We ran r²SCAN+rVV10//rev-vdW-DF2 on the reaction Al(CH3)2Cl* → Al(CH3)2* + Cl* on Al-terminated RuAl(100) precovered with 3.1 (Cp) per nm² (1.61 nm² cell) (remark: the same calculation in rev-vdW-DF2 missed its lab check on clean surfaces' barriers; the barrier may be far too high, as the top wasn't joined to the reactant; any barrier to entering the layer is left out; no saddle, as the path falls straight to the products) and found that its energy of the highest point on the proposed path relative to the gas-phase reactant is -0.48 eV. When a single Nb adatom on Ir(100) is calculated with transition-state theory on RPBE with r²SCAN+rVV10's prefactor (remark: the same calculation in r2SCAN+rVV10 missed its lab check on barriers; the prefactor is assumed, and may be tenfold off), the exchange rate per path with a surface atom at 25 °C is 1.7e-07 s⁻¹, the exchange rate per path with a surface atom at 100 °C is 0.0012 s⁻¹, the exchange rate per path with a surface atom at 250 °C is 31 s⁻¹ and the exchange rate per path with a surface atom at 400 °C is 8400 s⁻¹. When a surface Co atom (bonded to 7 Si, and to Ti of the adsorbate; 0.5 Å below the adsorbate-free surface's top heavy atom) beside intact adsorbed TiBr4 on pristine CoSi2(111) terminated by a complete Si–Co–Si triple layer (adsorbate coverage of 0.91 per nm²) is calculated with PBEsol ΔSCF on r²SCAN+rVV10 geometries (remark: its lab check passed, but had no case like this; partly dissociated, with a bond stretched by over 18%; its calibration, in a metal, may not carry over; at best metastable, as a reacted form is lower), the binding energy of the Co 2p3/2 photoemission line (zero at the Fermi level, calibrated using one measured line) is 778.86 eV. When a Zn atom (bonded to 4 O; 3.08 Å from the defect) at interstitial H (charge -1; as H on metal; nearest metals Zn at 1.7 Å, Ga at 1.7 Å, Zn at 2.5 Å, Zn at 2.9 Å and Zn at 3.1 Å) in a-InGaZnO (In:Ga:Zn = 1:3:6) is calculated with r²SCAN (remark: such values missed their lab check; a learned potential made the glass; usually not the lowest form at this charge), the QCC C_Q for Zn-67 is -7.2 MHz and the quadrupolar asymmetry parameter η_Q is 0.72. When the surface reaction CH3CH2I(a) → C2H5(a) + I(a) on Ru(0001) at a pre-existing C2H5 coverage of 4.9 nm⁻² (A = 1.02 nm²) is calculated with rev-vdW-DF2 (remark: not checked against measurements; the layer has a lower arrangement that the search missed; the search may have missed a lower arrangement of the layer), the reaction energy with each species adsorbed separately is -1.54 eV. When the Si-N bond-breaking reaction in wet etching of silicon nitride by aqueous HF plus H3O⁺ (cluster model SiF3-NHSiF3) (with 3 extra water molecules treated explicitly, 1 mol L⁻¹ preassembled etchant, via an associative pathway) is calculated with LC-ωPBE-D3(BJ)/SMD//B3LYP-D4 (remark: this method missed its lab check; the change with temperature is unreliable; rough, as its top isn't a saddle; ωB97M-V's Si-N barriers are far below those from measured etch rates), the log10 of the reaction rate per bond in 1/s from the Eyring equation at 80 °C with the preassociated etchant complex at 1 M is 6.6. When a Ga atom (bonded to 4 O; to 5 O without the defect; 2.29 Å from the defect) at an O vacancy (charge +2; the missing O was bonded to 1 In, 2 Ga and 1 Zn; nearest metals In at 2.2 Å, Ga at 2.3 Å, Ga at 2.3 Å, Zn at 2.4 Å and Ga at 3.2 Å) in a-InGaZnO (In:Ga:Zn = 1:2:1) is calculated with LAK on r²SCAN geometries (remark: such values missed their lab check; a learned potential made the glass; includes a lasting rearrangement of the glass), the ⁷¹Ga quadrupole coupling constant (C_Q) is 17.6 MHz. When a vacancy–Ca defect pair (V(Ga)–Ca(Ga)) in gallium mononitride (spin-polarized, total moment 1 μB at charge state -1 and 2 μB at charge state -2, not the lowest-energy structure but a metastable one at charge state -2) is calculated with r²SCAN (remark: one charge is never the lowest (negative U); the pair isn't bound at some charges; one charge would lose its carrier to a band), the mass-weighted structural difference ΔQ = (Σ m_i ΔR_i²)^½ between charge states -1 and -2 is 3.20 amu^½ Å and the largest atomic displacement between the -1 and -2 charge states is 0.31 Å. We ran a mean-field microkinetic model on RPBE//rev-vdW-DF2 (worse than guessing on published processes) on thermal atomic layer deposition of NiAl from Ni(CO)4, followed by Al(CH3)3 and then H2, on the mixed Al/Ni-terminated NiAl(110) surface (doses: 10 Pa for 2 s then 100 Pa for 10 s then 100 Pa for 10 s, with 5 s purges) (remark: this model missed its lab check; growth from the precursor alone may be false; the model has no sink for the precursor's carbon, so any that stays limits growth; unlimited, CVD-like growth from an endless supply of gas, off the film's composition) and found that its net Al GPC at 400 °C is 1.8 atoms/nm² and its net Ni GPC at 400 °C is 3000 atoms/nm². When Re on Si's site in alpha-quartz SiO2 (P3221) (charge +1, spin 1, about C2 symmetry, nucleus: O with 1 Si at 1.66 Å and 1 Re at 1.82 Å, 1.82 Å from the atom with the most spin, mean of 2 alike) is calculated with HSE, the p-orbital spin population in the atom's PAW sphere is 0.080 electrons. When a C–C defect pair (C(Si)–C(Si)) in 3C-carborundum (F-43m) (3C polytype, charge +2, Cs symmetry, atom: the defect's C with the longer distance to its nearest C, with 3 C as neighbours) is calculated with r²SCAN (remark: the structure may be metastable in r2SCAN), the largest wavenumber from the one-atom partial Hessian (rest of the lattice frozen) is 835 cm-1, the Einstein-oscillator wavenumber ν̃_E for one atom vibrating along its second-stiffest axis in an otherwise rigid lattice is 827 cm-1 and the Einstein wavenumber along the softest principal axis (all other atoms fixed) is 667 cm-1. When monolayer In2O3 in the α-In2Se3 structure (with sixfold metals and the middle anion centred (AbCaB), on the polar form's lattice) is calculated with HSE06 on r²SCAN+rVV10 geometries (remark: not checked against measurements; the polar form has no barrier to reversal), the total-energy difference E − E(polar) is -258.25 meV per 5-atom cell. We ran HSE on Ni on Si's site in Si2CN4 (Aea2) (remark: a further charge may be stable; this method missed its lab check) and found that its most positive stable charge state is 1 e and its lowest stable charge state is -2 e. When 1L GaInTe3 (α-In2Se3 prototype, bottom→top Te-Ga-Te-In-Te) (the polar form is the one with its fourfold metal below, lowest form kept from a search in a 1×1 cell, on the polar form's lattice, space group P3m1) is calculated with r²SCAN+rVV10 (remark: not checked against measurements; only roughly relaxed, and may have returned to the polar or another known form), the magnitude of the potential step across it is 0.98 V and the out-of-plane distance Δz between the two surface atomic planes is 7.06 Å. We ran r²SCAN+rVV10 on the reaction Co* + CH3COOH(g) → Co(CH3COO)* + H* (on O) at a top Co atom (originally bonded to 5 O) on clean CoO(100) slab (cell area 1.42 nm²) (remark: not checked against measurements) and found that its reaction energy of ligand uptake is -1.57 eV. We ran r²SCAN on C interstitial near the nitrided SiO2/4H-SiC interface on the polar (0001) and (000-1) faces (2.2 Å into the amorphous SiO2 from interface 2, the C face, (000-1), of 4H-SiC against nitrided SiO2, bonded to 1 O + 1 Si at charge +2, bonded to 1 O + 2 Si at charge -2, Fermi level at the VBM of 4H-SiC, against graphite) (remark: one site in one model; includes a wider rearrangement of the stack; not converged with the cell's size; not checked against measurements) and found that its E^f (q = +2) is 3.09 eV. We ran GGA-PBEsol on perovskite BaZrO3 with 2 N for O and 1 O vacancy in 8 formula units (lowest arrangement found, stress-free, space group Pm, pseudocubic axes a ≤ b ≤ c) (remark: the same calculation in r2SCAN+rVV10 missed its lab check; functionals disagree on whether it's polar; the cell is polar, so this may be a frozen ferroelectric's response; its symmetry isn't settled) and found that its soft phonon frequency for polarization along a is 111 cm-1, its wavenumber of the soft transverse optical phonon polarised along b is 116 cm-1, its polar soft-mode frequency ω_SM along c is 93 cm-1, its fractional soft-mode contribution to ε_ion along a is 0.13, its soft-mode fraction of the ionic dielectric tensor component ε_ion,bb is 0.10 and its relative weight of the soft mode in the phonon part of the permittivity (E ∥ c) is 0.25. We ran ωB97M-V/C-PCM//B3LYP-D4 on the aqueous-phase attack of the HF2⁻ ion that cleaves the Si–N bond of SiF3-N(SiH3)2 (a cluster representing silicon nitride) (without additional explicit water molecules, etchant 1 mol L⁻¹, associative route) (remark: this method missed its lab check; with so few waters the barrier may be far off; ωB97M-V's Si-N barriers are far below those from measured etch rates) and found that its free energy of activation ΔG_act (25 °C, max. rise from reactants or any prior minimum) is 54.6 kJ mol⁻¹ and its log10 of the reaction rate per bond in 1/s from the Eyring equation at 25 °C with 1 M etchant is 3.2. When a surface Ti atom (bonded to H and 9 Ti; 0.1 Å below the adsorbate-free surface's top heavy atom; one of 2 alike) beside reacted SiMe3Cl (split into C3H7Si (on Ti), 2 × H (on Ti) and Cl (on Ti)) on bare (0001)-oriented titanium surface (adsorbate coverage of 0.84 per nm²) is calculated with r²SCAN+rVV10 (remark: other products may be lower), the d_Ti-H is 1.87 Å, the d_min(Ti–Ti) is 2.68 Å and the length of the longest titanium–titanium bond is 3.06 Å. When a Zn atom (bonded to 4 O; 3.86 Å from the defect) at interstitial H (charge +1; as a hydroxyl; nearest metals Zn at 2.4 Å, Ga at 2.4 Å, In at 2.4 Å, In at 2.5 Å and Zn at 2.6 Å) in amorphous In-Ga-Zn oxide (In:Ga:Zn = 5:1:3) is calculated with r²SCAN (remark: such values missed their lab check; a learned potential made the glass; the sign means little, as η is near 1), the QCC C_Q for Zn-67 is -21.3 MHz and the quadrupolar asymmetry parameter η_Q is 0.92. When HfO2:Sc (Pca2₁, 6.25% cation-site substitution, 1.56% of O sites vacant for charge balance) (film orientation (001), biaxial strain -2%, one Hf30Sc2O63 SQS, switching path: uniform, polar ↔ spacer layer swap) is calculated with HSE06 on r²SCAN+rVV10 geometries (remark: not checked against measurements), the energy barrier for polarization reversal is 66.5 meV per formula unit. When a Si–C defect pair (Si(Al)–C(Al)) in sapphire (aluminium oxide) (charge 0, atom: C with 3 O at 1.50 Å and 1 Al at 2.10 Å, part of the defect) is calculated with r²SCAN ΔSCF (remark: such values missed their lab check; less sure, as charge may have moved towards the hole), the C 1s XPS chemical shift vs. C on the Al site (q = +1) is -4.35 eV and the core-hole screening contribution to the C 1s binding-energy shift with respect to substitutional C_Al with charge +1 is -0.03 eV. We ran DD-r²SCAN on a substitutional Au impurity at the Ga site (Au(Ga)) in gallium monoarsenide (M_tot = 2 μ_B at q = 0, M_tot = 1 μ_B at q = -1) (remark: the spin is unsure) and found that its transition level ε(0/-) measured from the VBM is 0.45 eV and its transition level ε(0/-) measured down from the CBM is 0.90 eV. Experiment gives GaAs (F-43m) a defect level above the valence band of 0.05 eV (for Au, acceptor, Hall effect) and a defect level above the valence band of 0.397 eV (for Au, acceptor, substitutional, DLTS). When the reaction N-Zr(NMe2)3* + N2H4 → N-Zr(NMe2)2(NHNH2)* + HNMe2 (co-reactant's ligand exchange; following N-H* + Zr(NMe2)4 → N-Zr(NMe2)3* + HNMe2; the grafted Zr is bonded to one NH and one NH2 of the surface) on β-Si3N4(0001) with 6.0 NH2 and 6.0 NH per nm² (1.50 nm² cell) is calculated with HSE06-D3(BJ)//r²SCAN+rVV10 (remark: not checked against measurements), the reaction energy from separated reactants to separated products is -0.15 eV, the reaction energy ΔE at the best site sampled, with reactants and products at infinite separation is -0.34 eV, the net energy change for adsorption plus surface reaction, starting from separated reactants and excluding product desorption is -0.16 eV and the desorption energy of the gaseous byproduct is 0.01 eV.